Q: What does HSE06 on r2SCAN geometries give for a Ga atom (neighbours O at 1.83, 1.85, 1.86 and 1.89 Å; nearest metal In at 3.00 Å; 3.92 Å from the defect) at an O vacancy holding one H (charge 0; as H on metal; the missing O was bonded to 2 In, 1 Ga and 1 Zn; nearest metals Ga at 1.8 Å, Zn at 2.0 Å, In at 2.3 Å, In at 3.6 Å and In at 3.7 Å) in amorphous InGaZnO<sub>4</sub> cooled from the melt at 270 K/ps (remark: not checked against measurements; a learned potential made the glass; this method's Ga and In couplings were 30 to 70% too small in two measured radicals; the isotropic part lacks core polarization; this form is never the stable one in HSE06)?
A: The isotropic component of the ⁶⁹Ga hyperfine coupling tensor is 64.7 MHz, the smallest-magnitude principal value of the ⁶⁹Ga hyperfine tensor is 61.8 MHz, the principal ⁶⁹Ga HFCC (middle in magnitude) is 62.4 MHz and the principal ⁶⁹Ga hyperfine coupling constant of largest magnitude is 70.0 MHz.

Task: estimate the harmonic transition-state theory on optB88-vdW//rev-vdW-DF2 result for the reaction RuCp2* + O* → Ru(cyclo[CCHCHCHCH])(Cp)* + OH* on Ru(10-11) (remark: the same calculation in rev-vdW-DF2 missed its lab check on barriers; an adsorbate's ring lies on the surface, and has nearly left its metal).
Answer: log10 k<sub>b</sub> (s⁻¹ per site, unit coverages) at 300 °C -16.7

Task: estimate the HSE06 hybrid DFT result for a defect pair of hydrogen in an interstitial position and a tantalum substitutional on hafnium (H<sub>i</sub>–Ta<sub>Hf</sub>) in ferroelectric orthorhombic HfO<sub>2</sub> (charge -3, spin 1/2, about C1 symmetry, nucleus: Hf with 7 O at 2.04 to 2.27 Å, 3.47 Å from the atom with the most spin) (remark: the electron may be partly the host's own).
Answer: atomic spin population (Voronoi partitioning) 0.002 electrons and d-orbital spin population in the atom's PAW sphere 0.002 electrons

Q: What does LAK on r2SCAN geometries give for an O atom (bonded to 3 In and 1 Zn; 2.96 Å from the defect) at an O vacancy holding one H (charge -1; as H on metal; the missing O was bonded to 2 In and 2 Zn; nearest metals Zn at 1.5 Å, In at 1.7 Å, Zn at 2.1 Å, In at 2.5 Å and In at 3.5 Å) in In-Ga-Zn oxide (amorphous, 2:1:3 metal atomic ratio) (remark: such values missed their lab check; a learned potential made the glass; it may ionize in a larger cell; metals trap two of the electrons, and in HSE06 such forms are almost never as stable as charge +1)?
A: The oxygen-17 quadrupolar coupling C_Q is 2.59 MHz.

Q: What does r2SCAN ΔSCF on HSE06 geometries give for a Si atom (bonded to 4 N at 1.70 to 1.75 Å; 2.8 Å from the defect's centre; 6.2 Å into the amorphous Si3N4 from the other interface) at interstitial Si (charge +2; 6.8 Å into the amorphous Si3N4 from the interface) in a stack of SiO<sub>2</sub>/Si<sub>3</sub>N<sub>4</sub> (remark: atoms' shifts narrowly missed their lab check; one small model of the interface; includes a wider rearrangement of the stack; a bond of the stack has broken; the frozen core made Si's shifts 12% too large in test molecules; not converged with the cell's size)?
A: The change in the same atom's Si 2p binding energy on introducing the defect is 0.29 eV.

Q: What does r2SCAN+rVV10 give for the reaction Si2Cl6 → SiCl3* + SiCl3* (dissociative adsorption; SiCl3 = trichlorosilyl) on pristine α-Al<sub>2</sub>O<sub>3</sub>(0001) (1.37 nm² supercell)?
A: The interatomic distance of the newly created Si-O bond in the reaction product is 1.57 Å and the interatomic distance of the newly created Si-Al bond in the reaction product is 2.61 Å.

Task: estimate the r2SCAN meta-GGA result for single-layer SnTe with the SnS-type structure (at +4% strain along the armchair axis with the other axis held, in a form that is relaxed from a start with the two planes slid opposite ways, and the metals close together between the chalcogens, on the polar form's lattice) (remark: not checked against measurements).
Answer: total energy with respect to the polar structure 75.51 meV per 4-atom cell

Q: What does RPBE//rev-vdW-DF2 give for CoH(PF<sub>3</sub>)<sub>4</sub>* → CoH(PF<sub>3</sub>)<sub>3</sub>* + PF<sub>3</sub>* on Co/Si-terminated CoSi<sub>2</sub>(110)?
A: The E<sub>TS</sub> − E(gas-phase reactant) is 2.01 eV.

Task: estimate the ωB97M-V/SMD//B3LYP-D4 result for the aqueous cleavage of the Zn-Se bond of Zn(OH)(H2O)2-SeH (a cluster model of ZnSe) by HF (3 further explicit waters, etchant at 1 mol/L, a path on which the metal first binds the new group) (remark: this method missed its lab check; includes the metal's uptake of water; the metal may hold too few waters).
Answer: Gibbs energy change ΔG for forming the prereaction complex from the separated reactants at 25 °C -33.4 kJ mol⁻¹, ΔG‡(TS1) vs. separated reactants (Zn–F formation, 25 °C) -14.7 kJ mol⁻¹, ΔG(separated reactants → intermediate) at 25 °C, with the bond still intact and a new ligand other than water on the metal -40.8 kJ mol⁻¹, Gibbs energy at 25 °C of the second transition state, where the zinc–selenium bond breaks, referenced to infinitely separated reactants 18.2 kJ mol⁻¹ and ΔG(separated reactants → product complex) at 25 °C -3.6 kJ mol⁻¹

Task: estimate the HSE06 hybrid DFT result for a defect pair of an oxygen self-interstitial and a germanium substitutional on silicon (O<sub>i</sub>–Ge<sub>Si</sub>) in alpha-quartz SiO<sub>2</sub> (ground-state structure at each charge state q) (remark: not checked against measurements).
Answer: E(2−/−) - E<sub>VBM</sub> 4.27 eV, pressure derivative of the (-1/-2) level position above the valence-band maximum 136 meV/GPa and d[E<sub>C</sub> − ε(-1/-2)]/dP -31 meV/GPa

Task: estimate the r2SCAN ΔSCF result for a defect pair of a tin substitutional on gallium and an oxygen substitutional on arsenic (Sn<sub>Ga</sub>–O<sub>As</sub>) in GaAs (charge 0, atom: As with 3 Ga at 2.43 to 2.44 Å and 1 Sn at 2.67 Å, 2.7 Å from the defect) (remark: such values missed their lab check; one k-point can split like atoms by about 0.3 eV).
Answer: E<sub>B</sub>(As 3d) − E<sub>B</sub>(As 3d, perfect crystal) -0.16 eV, initial-state contribution to the As 3d core-level shift relative to the perfect crystal -0.10 eV and core-hole screening component of the arsenic 3d XPS chemical shift vs. the defect-free crystal -0.06 eV

Q: What does r2SCAN+rVV10 give for the etch step (*C)3Si(OH) + H2O(g) → (*C)2Si(OH)2 + *CH (H2O breaking the Si-C back bond) on 4H-SiC(0001) surface with each topmost Si atom terminated by one H atom (cell area 0.98 nm²) (remark: on the hexagonally stacked one of this polytype's two terraces; charges from the smooth valence density)?
A: The net atomic charge of the reacting C in the TS from Bader analysis is -2.57 e, the net atomic charge of the reacting Si in the TS from Bader analysis is 2.88 e, the net atomic charge of the reacting O in the TS from Bader analysis is -1.39 e and the net atomic charge of the reacting H in the TS from Bader analysis is 0.50 e.

Q: What does HSE06 ΔSCF on r2SCAN+rVV10 geometries give for an N atom (bonded to 2 C and Hf, and to Si of the surface; one of 3 alike) of intact adsorbed Hf(NEtMe)4 on β-Si<sub>3</sub>N<sub>4</sub> (0001) surface without adsorbates (adsorption density 0.67 nm⁻²) (remark: not checked against measurements; the surface is metastable, as it has a lower form; partly dissociated, with a bond stretched by over 18%)?
A: The N 1s binding energy shift vs. N bound to 2 C and Hf in gaseous TEMAH is 1.79 eV.

Task: estimate the r2SCAN+rVV10//rev-vdW-DF2 result for AlHF<sub>2</sub>* on Al-terminated Ni<sub>2</sub>Al<sub>3</sub>(10-11) (remark: the same calculation in rev-vdW-DF2 missed its lab check on binding energies).
Answer: G<sub>ads</sub> (harmonic), 10 Pa, 200 °C -1.29 eV, G<sub>ads</sub> (harmonic), 10 Pa, 300 °C -1.02 eV and G<sub>ads</sub> (harmonic), 10 Pa, 400 °C -0.76 eV

Task: estimate the HSE06 hybrid DFT result for copper in an interstitial position (Cu<sub>i</sub>) in zinc-blende SiGe (F-43m, No. 216) (atomically ordered alloy, net magnetization 0 μB/cell (q = +1), 1 μB/cell (q = 0)) (remark: such energies were too low in their lab check).
Answer: vertical transition energy for radiative electron capture, initial charge state +1 0.17 eV, optical ionization energy (vertical) for electron detrapping from charge 0 0.20 eV, vertical emission energy for radiative capture of a hole by the defect in charge state 0 0.90 eV and vertical optical ionization energy, hole to the valence band, initial charge state +1 0.92 eV

Q: What does r2SCAN+rVV10 give for a lone Cr atom on unsupported monolayer 1H-MoS<sub>2</sub> with one S vacancy on the upper face, under 4% in-plane biaxial tension (landing site when arriving from above) (remark: this method missed its lab check)?
A: The out-of-plane position relative to the sheet center plane is 1.96 Å.

Task: estimate the RPBE//rev-vdW-DF2 result for CH<sub>3</sub>CHCH<sub>2</sub> on the (211) surface of iridium precovered with 7.3 CO species per nm² (supercell area of 1.09 nm²) (remark: the same calculation in rev-vdW-DF2 missed its lab check on clean surfaces; the layer rearranges into a higher form than its reference, and a lower one may exist; the layer has a lower arrangement that the search missed).
Answer: ΔE<sub>ads</sub> (negative for stable adsorption) -0.07 eV and weakening of adsorption relative to the clean surface (positive if weaker) 1.03 eV

Q: What does binary-encounter-Bethe (BEB) theory on G0W0 levels//ωB97X-D3(BJ) give for gaseous P(CF3)2 (name: bis(trifluoromethyl)phosphorus) (remark: not checked against measurements)?
A: The electron energy at the ionization cross section maximum is 108 eV.

Task: estimate the HSE06 hybrid DFT result for interstitial Co in Mg3CdTe4 (P-43m) (an ordered alloy) (remark: a lower state may be missing; spin-orbit coupling matters here, and is left out; less sure for a partly filled d or f shell; the host's gap may be too narrow; this method missed its lab check).
Answer: E(+/2+) - E<sub>VBM</sub> 0.71 eV, E<sub>CBM</sub> - E(+/2+) 2.05 eV, E(−/+) - E<sub>VBM</sub> 2.52 eV and E<sub>CBM</sub> - E(−/+) 0.24 eV

Q: What does DFT (PBEsol) give for calcium- and germanium-codoped wurtzite GaN, with 12.5% and 12.5% of cation sites occupied, respectively (fully relaxed, one Ga<sub>36</sub>Ca<sub>6</sub>Ge<sub>6</sub>N<sub>48</sub> SQS, lowest unconstrained polarization switching pathway found for 48 f.u.) (remark: not checked against measurements)?
A: The energy barrier for polarization reversal is 77.3 meV per formula unit.

Task: estimate the RPBE//rev-vdW-DF2 result for Cl loss from WO<sub>2</sub>Cl<sub>2</sub>* to give WO<sub>2</sub>Cl* and Cl* on the Si-terminated (112) facet of tetragonal-phase WSi<sub>2</sub> already carrying 12.1 O adatoms per nm² (supercell area of 1.24 nm²) (remark: the surface itself rearranges; the layer rearranges into a higher form than its reference, and a lower one may exist; an adsorbed state may be short-lived; it may split as it lands; the saddle has no imaginary mode on a rigid slab; may include a further rebuilding of the surface; the reactant is unbound in this method, so this means little).
Answer: activation barrier relative to the adsorbed reactant 1.30 eV

Task: estimate the HSE06 on r2SCAN geometries result for an O atom (bonded to 3 In and 1 Zn at 1.96 to 2.18 Å) in In-Ga-Zn oxide (amorphous, 10:1:1 metal atomic ratio) (sample 6, generated by quenching, no defect introduced) (remark: such values missed their lab check; a learned potential made the glass).
Answer: oxygen-17 quadrupolar coupling C_Q -2.89 MHz

Q: What does r2SCAN meta-GGA give for the C-H pair (interstitial C and interstitial H) in Co (Fm-3m) (108-site supercell) (remark: not checked against measurements; r2SCAN overstates cobalt's moment)?
A: The E<sub>b</sub> of the most stable configuration found (E<sub>b</sub> > 0 for attraction) is 0.077 eV.

Q: What does r2SCAN + one-dimensional multiphonon theory with HSE06 coupling give for a nickel substitutional on germanium (Ni<sub>Ge</sub>) in rutile GeO<sub>2</sub> (total magnetization (μB): 1 for q = -1, 2 for q = -2) (remark: other routes probably dominate; depends on where the coupling is taken; such values missed their lab check badly, and real capture can be far faster)?
A: The electron capture cross-section σ<sub>n</sub> at 300 K via direct multiphonon emission, defect charge q = -1 before capture is 1.4e-23 cm².